Simulation summary

According to r2SCAN, D019 SnNi3 (uniaxial [0001] strain of -2%) has an energy relative to the unstrained cell of 4.274 meV/atom and a uniaxial stress, positive in tension of -5.364 GPa.

According to SevenNet-0 (machine-learned potential), Nb3B4 (space group No. 71) (shear strain of +1.5% between the [010] and [100] directions) has an energy relative to the unstrained cell of 0.725 meV/atom and a shear stress of 1.471 GPa.

According to GAM, Ga3In2As2Sb3 (space group No. 160) (biaxially strained by +1.6% in the (0001) plane, cell otherwise fixed) has an energy relative to the unstrained cell of 4.104 meV/atom and a mean in-plane stress, positive in tension of 1.392 GPa.

At the MACE-MPA-0 (machine-learned potential) level, WNb2Hf2C5 (space group No. 160) (biaxially strained by +1.6% in the (0001) plane, cell otherwise fixed) shows an energy relative to the unstrained cell of 13.06 meV/atom and a mean in-plane stress, positive in tension of 10.87 GPa.